Simulation summary

When an adlayer of atomic H on Si-terminated TaSi2(10-12) (1.53 nm² cell) is calculated with rev-vdW-DF2 (remark: not checked against measurements), the mean formation energy per adsorbate (0.7 per nm², against H2(g)) is -0.36 eV, the mean formation energy per adsorbate (2.0 per nm², against H2(g)) is -0.35 eV, the mean formation energy per adsorbate (3.9 per nm², against H2(g)) is -0.26 eV, the mean formation energy per adsorbate (7.9 per nm², against H2(g)) is -0.21 eV, the mean formation energy per adsorbate (9.8 per nm², against H2(g)) is -0.21 eV and the mean formation energy per adsorbate (13.8 per nm², against H2(g)) is -0.20 eV.
We ran DD-PBE0 on substitutional N at the O site in a-InGaZnO with In:Ga:Zn = 2:1:1 (O site originally coordinated by two Ga (1.86, 1.88 Å), one Zn (2.10 Å) and one In (2.14 Å)) (remark: a learned potential made the glass; not checked against measurements, and a related check on crystals missed; a single hole may be bound too weakly; one site in one model) and found that its effective correlation energy U is -1.10 eV.
When the product complex of the gas-phase protolysis Ta((CH3)3CN)(N(CH3)2)3 + HCl → Ta((CH3)3CN)(N(CH3)2)2Cl + HN(CH3)2 (singlet) is calculated with ωB97X-D3(BJ), the H-N distance (bond that the reaction forms) is 1.02 Å and the H-N Mayer bond order (bond that the reaction forms) is 0.94.
We ran optB88-vdW//r2SCAN+rVV10 on FC6H4NH2 adsorbed on OH-terminated amorphous Al₂O₃ (7.2 OH nm⁻²) (1.11 nm² supercell) (remark: not checked against measurements; one patch of a glass that a learned potential made; the slab has a lower form) and found that its molecular adsorption energy (negative if bound) is -1.52 eV.
When Mo((CH3)3CN)2(N(CH3)2)2(NH2) adsorbed on Mo/N-terminated β-Mo2N(001) is calculated with optB88-vdW//rev-vdW-DF2 (remark: the same calculation in rev-vdW-DF2 missed its lab check), the formation energy (against Mo(s), CH4(g), NH3(g) and H2(g)) is 4.64 eV.
We ran scalar-relativistic r2SCAN on an isolated pair of neutral Al and Zn atoms (lowest electronic state found, spin-unrestricted) and found that its expectation value of S² (0.2 Å apart) is 0.75, its expectation value of S² (0.25 Å apart) is 0.76, its expectation value of S² (0.3 Å apart) is 0.76, its expectation value of S² (0.35 Å apart) is 0.76, its expectation value of S² (0.4 Å apart) is 0.75 and its expectation value of S² (0.45 Å apart) is 0.76.
When O₂Os in Pa-3, No. 205 (r2SCAN-optimized geometry) is calculated with r2SCAN + spin-orbit coupling, the mean Fermi velocity is 2.01 ×10⁵ m/s.
We ran r2SCAN+rVV10//rev-vdW-DF2 on Rh(acac)(CO)2 adsorbed on Rh(111) precovered with 10.2 H per nm² (1.57 nm² cell, acac: acetylacetonate) (remark: the same calculation in rev-vdW-DF2 missed its lab check on clean surfaces; the slab's lower magnetic state isn't used) and found that its adsorption energy (negative if bound) is -3.52 eV and its change in adsorption energy from the clean surface (positive if weaker) is 0.43 eV.
When the reaction [C5H6O2]H* + HfCp(OMe)3 → [C5H6O2]Hf(C5H5)(OMe)2* + MeOH (HfCp(OMe)3 = (cyclopentadienyl)trimethoxohafnium) at a full inhibitor layer of acetylacetone (enol) (bound by Hacac → C5H7O2* + ½ H2; 2.5 per nm²) on bare ruthenium(0001) (surface cell area 1.57 nm², p = 10 Pa) is calculated with transition-state theory on optB88-vdW//r2SCAN+rVV10 (remark: not checked against measurements; with estimated vibrations), the log10 of the net rate per site in s⁻¹, ignoring competing reactions (150 °C) is -3.5, the log10 of the net rate per site in s⁻¹, ignoring competing reactions (250 °C) is -4.1 and the log10 of the net rate per site in s⁻¹, ignoring competing reactions (350 °C) is -4.4.
When O₂ group replacing one Se atom in a suspended 1T-PtSe₂ monolayer is calculated with r2SCAN+rVV10, the most stable charge with Fermi level in mid gap is 0.00 e.
When the reaction Hf-O + H2O → Hf-OH + H-O of one molecule with one Hf-O bond in a-HfO₂ (one site selected for a low-lying transition state and product, d(Hf–O) = 1.92 Å, ∠Hf–O–Hf = 113°, attacked Hf with 7 O neighbors, leaving O with 2 Hf) is calculated with r2SCAN+rVV10 (remark: this method missed its lab check on reaction energies; a learned potential made the glass; other bonds change too; the search is unsure in glasses with a metal; the attacked bond doesn't fully break), the reaction energy (from the free gas and the empty glass, negative if favourable) is -1.42 eV.
We ran r2SCAN meta-GGA on the Mgᵢ defect in ordered Ga₀.₁₂₅Al₀.₈₇₅N in Cm, No. 8 (chemically ordered alloy) (remark: this charge state isn't settled) and found that its Bader charge of the Mg atom (defect charge +2) is 1.67 e, its Bader charge of the Mg atom (defect charge 0) is 1.68 e, its Bader charge of the Mg atom (defect charge -1) is 1.66 e and its Bader charge of the Mg atom (defect charge -2) is 1.67 e.
When Ta(CH₃)₂(a) + H(a) → Ta(CH₃)(a) + CH₄(a) on Al₃Ta(110) (Al-terminated) is calculated with harmonic transition-state theory on rev-vdW-DF2 (remark: this method missed its lab check on barriers), the log10 of the backward rate constant in s⁻¹ (300 °C, per site at unit coverages) is 4.3.
When a C atom (in C5H9O2; bonded to 2 O and C) of reacted tBuCOOH (split into C5H9O2 (on Si) and H (on O)) on dried a-SiO₂ slab with a free OH coverage of 1.4 nm⁻² and strained Si exposed at the surface (adsorbed at a surface density of 0.69 × 10¹⁴ per cm²) is calculated with r2SCAN+rVV10 (remark: one small patch, and a learned potential made the glass; the surface is metastable, as it has a lower form; other products may be lower), the shortest bond length C-O is 1.21 Å, the longest bond length C-O is 1.35 Å, the bond length C-C is 1.51 Å and the height above the adsorbate-free surface's top heavy atom is 0.9 Å.
We ran r2SCAN meta-GGA on AsGa in F-43m, No. 216 (fully relaxed (110)[001] shear deformation) and found that its true shear stress (at 21% shear strain) is 11.6 GPa, its true shear stress (at 24.5% shear strain) is 13.0 GPa, its true shear stress (at 28% shear strain) is 14.0 GPa, its true shear stress (at 31.5% shear strain) is 14.3 GPa, its true shear stress (at 33.2% shear strain) is 14.0 GPa and its true shear stress (at 35% shear strain) is 13.4 GPa.
We ran ωB97X-D3(BJ) on the exit-channel complex of the gas-phase AlCl₃ + AlH(CH₃)₂ → AlHCl₂ + Al(CH₃)₂Cl ligand exchange (calculated as a singlet) and found that its Al-Cl distance (bond that the reaction forms) is 2.32 Å and its Al-Cl Mayer bond order (bond that the reaction forms) is 0.57.